Computed values

crystal  symmetry  case  method  remark  result
MgNi4As2  P42/mnm  -  DFT (r2SCAN)  -  volume 13 Å³/atom
TiRuFeGe  F-43m  (110) surface, 6.2 Å film  PET-OMat-S (machine-learned potential)  -  surface energy 2.2 J/m2
Ga2Sn2Bi  I4/mmm  -  r²SCAN+rVV10  doubtful: it includes the strain energy of another functional's geometry  formation energy 0.2 eV/atom
In3GaAl3N7  Cm  Y_In center (site 1 of 3), 1 in every 6 substituted  DFT (PBEsol)  -  calculated widest gap near the Fermi level 1.160 eV; calculated gap between filled and empty levels 1.160 eV